Simulation summary

harmonic transition-state theory on rev-vdW-DF2 run on cyclo[CH(O)CHCHCHCHCH]_ads → cyclo[CCHCHCH(O)CHCH]_ads + H_ads at the iridium (100) surface (remark: this method missed its lab check on barriers) finished: log10 k_fwd (s⁻¹) at 200 °C = 7.1, log10 k_fwd (s⁻¹) at 300 °C = 8.0, log10 k_fwd (s⁻¹) at 400 °C = 8.7, common logarithm of the rate constant of the back reaction in s⁻¹ per site, at 300 °C and unit coverages = 7.2
harmonic transition-state theory on optB88-vdW//rev-vdW-DF2 run on decomposition of surface-bound Mo(CH2CHCHCH2)3 to surface-bound Mo(CH2CHCHCH2)2(CH2CHCHCH) and H on Mo(110) already carrying 11.4 H adatoms per nm², cell cross-section 1.75 nm^2 (remark: the same calculation in rev-vdW-DF2 missed its lab check on clean surfaces' barriers; the barrier may be far too high, as the path may not begin at the reactant's lowest pose; may be too fast, as any rise to the separated fragments isn't counted) finished: log10 k_fwd (s⁻¹) at 200 °C = 2.8, log10 k_fwd (s⁻¹) at 300 °C = 4.6, log10 k_fwd (s⁻¹) at 400 °C = 5.9, decadic logarithm of the reactive sticking coefficient at 300 °C in the absence of blocking by the layer = 0.0
harmonic transition-state theory on RPBE//rev-vdW-DF2 run on the reaction HCl* → Cl* + H* on Si-terminated CoSi2(111) precovered with 5.4 N per nm², 1.12 nm² cell (remark: the surface itself rearranges; the layer rearranges into a lower form than its reference; an adsorbed state may be short-lived; only a state on top of the layer, and a chemisorbed one may have been missed; counts from the reactant's rearranged layer; may include a further rebuilding of the surface; the layer is metastable) finished: log10 k_fwd (s⁻¹) at 200 °C = 9.3, log10 k_fwd (s⁻¹) at 300 °C = 9.8, log10 k_fwd (s⁻¹) at 400 °C = 10.1
harmonic transition-state theory on optB88-vdW//rev-vdW-DF2 run on dissociation of adsorbed Ru(acac)2(CO)2 into Ru(acac)(CO)2* and acac* on ruthenium(10-15) bearing an B precoverage of 10.6 nm⁻², 1.69 nm² cell, acac: acetylacetonate (remark: the same calculation in rev-vdW-DF2 missed its lab check on clean surfaces' barriers; the surface itself rearranges; the barrier may be too high, as the path starts above the reactants' lowest state; the search may have missed a lower arrangement of the layer; DFT didn't follow the whole path; may be too fast, as any rise to the separated fragments isn't counted) finished: log10 k_fwd (s⁻¹) at 200 °C = 4.8, log10 k_fwd (s⁻¹) at 300 °C = 6.1, log10 k_fwd (s⁻¹) at 400 °C = 7.0
harmonic transition-state theory on RPBE//rev-vdW-DF2 run on Al(CH2CHCH2)Cl2* dissociation to AlCl2* + CH2CHCH2* on NiAl(100)-Al finished: log10 k_fwd (s⁻¹) at 200 °C = 11.9, log10 k_fwd (s⁻¹) at 300 °C = 12.1, log10 k_fwd (s⁻¹) at 400 °C = 12.2, common logarithm of the rate constant of the back reaction in s⁻¹ per site, at 300 °C and unit coverages = 6.6, log10 of the reactive sticking probability at 300 °C = 0.0
harmonic transition-state theory on r2SCAN+rVV10//rev-vdW-DF2 run on reaction Rh(EtCp)(cod)* + O* → Rh(EtCp)* + cyclo[CH(O)CH2CH2CHCHCH2CH2CH]* on Rh(100), cod: 1,5-cyclooctadiene (remark: the same calculation in rev-vdW-DF2 missed its lab check on barriers; an adsorbed state has a lower form, perhaps behind a barrier; only an estimate, as no saddle converged) finished: base-10 logarithm of the per-site forward rate constant in s⁻¹ at 200 °C and unit coverages = -21.8, base-10 logarithm of the per-site forward rate constant in s⁻¹ at 300 °C and unit coverages = -15.7, base-10 logarithm of the per-site forward rate constant in s⁻¹ at 400 °C and unit coverages = -11.4
harmonic transition-state theory on r2SCAN+rVV10//rev-vdW-DF2 run on surface step Cu(CH3N(CH2)CH2CH(CH3)O)_ads → Cu_ads + CH3N(CH2)CH2CH(CH3)O_ads on Al/Cu-terminated θ-CuAl2(101) (remark: the same calculation in rev-vdW-DF2 missed its lab check on barriers; the surface itself rearranges; an earlier saddle may be higher) finished: log10 k_fwd (s⁻¹) at 200 °C = 5.2, log10 k_fwd (s⁻¹) at 300 °C = 6.5, log10 k_fwd (s⁻¹) at 400 °C = 7.4, common logarithm of the rate constant of the back reaction in s⁻¹ per site, at 300 °C and unit coverages = 7.6
harmonic transition-state theory on optB88-vdW//rev-vdW-DF2 run on reaction Pt(CH3)2(Cp)* → Pt(CH3)(Cp)* + CH3* on Si-terminated PtSi(011) (axes b < a < c) (remark: the same calculation in rev-vdW-DF2 missed its lab check on barriers) finished: log10 k_fwd (s⁻¹) at 200 °C = 7.4, log10 k_fwd (s⁻¹) at 300 °C = 8.3, log10 k_fwd (s⁻¹) at 400 °C = 8.9
harmonic transition-state theory on RPBE//rev-vdW-DF2 run on reaction (Cp)* → CHCHCHCHCH* on Al-terminated Ni2Al3(10-11) finished: log10 k_fwd (s⁻¹) at 200 °C = -4.0, log10 k_fwd (s⁻¹) at 300 °C = -1.0, log10 k_fwd (s⁻¹) at 400 °C = 1.2, log10 of the reverse rate constant in s⁻¹ at 300 °C = 1.5
harmonic transition-state theory on r2SCAN+rVV10//rev-vdW-DF2 run on Nb(CH3)3Cl2(ads) → Nb(CH2)(CH3)2Cl2(ads) + H(ads) on NbSi2(10-12) (Si termination, Si precoverage 13.7 nm⁻²), cell cross-section 1.53 nm^2 (remark: the same calculation in rev-vdW-DF2 missed its lab check on clean surfaces' barriers; an adsorbed state may be short-lived; a ligand has nearly left the adsorbed molecule; the layer has a lower arrangement that the search missed; may be too fast, as any rise to the separated fragments isn't counted) finished: log10 k_fwd (s⁻¹) at 200 °C = -1.3, log10 k_fwd (s⁻¹) at 300 °C = 1.2, log10 k_fwd (s⁻¹) at 400 °C = 3.0
harmonic transition-state theory on RPBE//rev-vdW-DF2 run on reaction TiCl4* → TiCl3* + Cl* on Al-terminated Al3Ti(110) precovered with 5.7 C2H5 per nm², cell cross-section 1.4 nm^2 (remark: the program warned about an electronic state; the layer rearranges into a higher form than its reference, and a lower one may exist; only an estimate, as no saddle converged; may be too fast, as any rise to the separated fragments isn't counted; the reactant is unbound in this method, so this means little) finished: log10 k_fwd (s⁻¹) at 200 °C = -7.9, log10 k_fwd (s⁻¹) at 300 °C = -4.3, log10 k_fwd (s⁻¹) at 400 °C = -1.7
harmonic transition-state theory on rev-vdW-DF2 run on the reaction CH3C(CH2)CH3* → CH3C(CH)CH3* + H* on Al/Ru-terminated RuAl(110) (remark: this method missed its lab check on barriers) finished: log10 k_fwd (s⁻¹) at 200 °C = 10.9, log10 k_fwd (s⁻¹) at 300 °C = 11.3, log10 k_fwd (s⁻¹) at 400 °C = 11.6, common logarithm of the rate constant of the back reaction in s⁻¹ per site, at 300 °C and unit coverages = 9.2, log10 of the reactive sticking probability at 300 °C = 0.0
harmonic transition-state theory on r2SCAN+rVV10//rev-vdW-DF2 run on cleavage of SiHCl3* into SiHCl2* + Cl* on a C54-type TiSi2(111) slab terminated by Si and pre-covered by 10.3 Cl per nm², cell cross-section 1.36 nm^2 (remark: the same calculation in rev-vdW-DF2 missed its lab check on clean surfaces' barriers; the surface itself rearranges; the layer rearranges into a lower form than its reference; the layer has a lower arrangement that the search missed; counts from the reactant's rearranged layer; the top may be too high, as its layer is in a higher form than the reactant's; may include a further rebuilding of the surface) finished: log10 k_fwd (s⁻¹) at 200 °C = -15.7, log10 k_fwd (s⁻¹) at 300 °C = -11.0, log10 k_fwd (s⁻¹) at 400 °C = -7.7
harmonic transition-state theory on rev-vdW-DF2 run on Langmuir–Hinshelwood step MoO(OH)* + H* → MoO* + H2O* on the Si-terminated (10-11) plane of hexagonal-phase MoSi2 (remark: this method missed its lab check on barriers; the saddle is only one stage's, and another may be higher; the barrier may be far too high, as the path may not begin at the reactant's lowest pose; DFT didn't follow the whole path) finished: base-10 logarithm of the per-site forward rate constant in s⁻¹ at 200 °C and unit coverages = -7.1, base-10 logarithm of the per-site forward rate constant in s⁻¹ at 300 °C and unit coverages = -3.5, base-10 logarithm of the per-site forward rate constant in s⁻¹ at 400 °C and unit coverages = -0.9, common logarithm of the rate constant of the back reaction in s⁻¹ per site, at 300 °C and unit coverages = 9.0
harmonic transition-state theory on RPBE//rev-vdW-DF2 run on the reaction Ta(CH3O)2(NH2)* → Ta(CH3OH)(CH3O)(NH)* on N-terminated ε-TaN(10-11) finished: log10 k_fwd (s⁻¹) at 200 °C = -2.3, log10 k_fwd (s⁻¹) at 300 °C = 0.3, log10 k_fwd (s⁻¹) at 400 °C = 2.1, log10 of the reverse rate constant in s⁻¹ at 300 °C = 8.9
harmonic transition-state theory on RPBE//rev-vdW-DF2 run on reaction Co(CH2CHCH2)(CO)3* → Co(CH2CHCH2)(CO)2* + CO* on the Co/Si termination of CoSi(100) precovered by CH3 at 5.1 per nm², cell cross-section 1.56 nm^2 (remark: may be too fast, as any rise to the separated fragments isn't counted; the reactant is unbound in this method, so this means little) finished: log10 k_fwd (s⁻¹) at 200 °C = 8.4, log10 k_fwd (s⁻¹) at 300 °C = 9.2, log10 k_fwd (s⁻¹) at 400 °C = 9.9
harmonic transition-state theory on rev-vdW-DF2 run on surface step Ni(PF3)4(ads) → Ni(PF3)3(ads) + PF3(ads) on Ni/Si-terminated NiSi(111) with a preadsorbed Cl coverage of 5.2 nm⁻², cell cross-section 1.54 nm^2 (remark: this method missed its lab check on clean surfaces' barriers; the barrier may be too high, as the path starts above the reactants' lowest state; the layer rearranges into a higher form than its reference, and a lower one may exist; the search may have missed a lower arrangement of the layer; may be too fast, as any rise to the separated fragments isn't counted) finished: log10 k_fwd (s⁻¹) at 200 °C = -2.4, log10 k_fwd (s⁻¹) at 300 °C = 0.5, log10 k_fwd (s⁻¹) at 400 °C = 2.6, decadic logarithm of the reactive sticking coefficient at 300 °C in the absence of blocking by the layer = -12.6
harmonic transition-state theory on RPBE//rev-vdW-DF2 run on step in which adsorbed N2H4 and adsorbed I react to give adsorbed NH2NH and adsorbed HI on Cu(111) (remark: the path's real top is probably higher; a lower minimum lies just before the saddle; only an estimate, as no saddle converged) finished: base-10 logarithm of the per-site forward rate constant in s⁻¹ at 200 °C and unit coverages = -6.8, base-10 logarithm of the per-site forward rate constant in s⁻¹ at 300 °C and unit coverages = -3.4, base-10 logarithm of the per-site forward rate constant in s⁻¹ at 400 °C and unit coverages = -1.0
harmonic transition-state theory on optB88-vdW//rev-vdW-DF2 run on step in which adsorbed Co(CH2CHCH2)(CO)3 and adsorbed O react to give adsorbed Co(CH2CHCH2)(CO)2 and adsorbed CO2 on Co(0001) (remark: the same calculation in rev-vdW-DF2 missed its lab check on barriers; a ligand is bound by another atom than usual; the saddle is only one stage's, and another may be higher; DFT didn't follow the whole path) finished: base-10 logarithm of the per-site forward rate constant in s⁻¹ at 200 °C and unit coverages = -2.7, base-10 logarithm of the per-site forward rate constant in s⁻¹ at 300 °C and unit coverages = 0.0, base-10 logarithm of the per-site forward rate constant in s⁻¹ at 400 °C and unit coverages = 1.9
harmonic transition-state theory on r2SCAN+rVV10//rev-vdW-DF2 run on reaction HI* → H* + I* on Al/Sc-terminated Al3Sc(111) precovered with 6.0 I per nm², cell cross-section 1.16 nm^2 (remark: the same calculation in rev-vdW-DF2 missed its lab check on clean surfaces' barriers) finished: log10 k_fwd (s⁻¹) at 200 °C = 11.9, log10 k_fwd (s⁻¹) at 300 °C = 12.0, log10 k_fwd (s⁻¹) at 400 °C = 12.2, common logarithm of the rate constant of the back reaction in s⁻¹ per site, at 300 °C and unit coverages = 1.2, decadic logarithm of the reactive sticking coefficient at 300 °C in the absence of blocking by the layer = -0.6
harmonic transition-state theory on optB88-vdW//rev-vdW-DF2 run on step in which adsorbed CH2C(O)CHCHCHCH and adsorbed O react to give adsorbed CH2C(O)CHCHCHC and adsorbed OH on Pt(111) (remark: the same calculation in rev-vdW-DF2 missed its lab check on barriers) finished: base-10 logarithm of the per-site forward rate constant in s⁻¹ at 200 °C and unit coverages = -2.1, base-10 logarithm of the per-site forward rate constant in s⁻¹ at 300 °C and unit coverages = 0.5, base-10 logarithm of the per-site forward rate constant in s⁻¹ at 400 °C and unit coverages = 2.3, common logarithm of the rate constant of the back reaction in s⁻¹ per site, at 300 °C and unit coverages = 2.1
harmonic transition-state theory on r2SCAN+rVV10//rev-vdW-DF2 run on reaction Al(N(CH3)2)2* → Al(N(CH3)2)* + N(CH3)2* on Al/Rh-terminated RhAl(110) precovered with 11.9 Al per nm², cell cross-section 1.01 nm^2 (remark: the same calculation in rev-vdW-DF2 missed its lab check on clean surfaces' barriers) finished: log10 k_fwd (s⁻¹) at 200 °C = 4.0, log10 k_fwd (s⁻¹) at 300 °C = 5.6, log10 k_fwd (s⁻¹) at 400 °C = 6.6, common logarithm of the rate constant of the back reaction in s⁻¹ per site, at 300 °C and unit coverages = 2.4
harmonic transition-state theory on optB88-vdW//rev-vdW-DF2 run on reaction SiOCH3* → CH3O* + Si* on Si-terminated ZrSi2(021) (axes c < a < b) (remark: the same calculation in rev-vdW-DF2 missed its lab check on barriers) finished: log10 k_fwd (s⁻¹) at 200 °C = 1.6, log10 k_fwd (s⁻¹) at 300 °C = 3.3, log10 k_fwd (s⁻¹) at 400 °C = 4.6, common logarithm of the rate constant of the back reaction in s⁻¹ per site, at 300 °C and unit coverages = -0.4
harmonic transition-state theory on optB88-vdW//rev-vdW-DF2 run on formation of 2 carbon adatoms from surface-bound C2 on the silicon/titanium-terminated (0001) facet of Ti5Si3 (remark: the same calculation in rev-vdW-DF2 missed its lab check on barriers; the program warned about an electronic state; an adsorbed atom has sunk below the surface) finished: log10 k_fwd (s⁻¹) at 200 °C = 9.8, log10 k_fwd (s⁻¹) at 300 °C = 10.4, log10 k_fwd (s⁻¹) at 400 °C = 10.8, common logarithm of the rate constant of the back reaction in s⁻¹ per site, at 300 °C and unit coverages = -21.8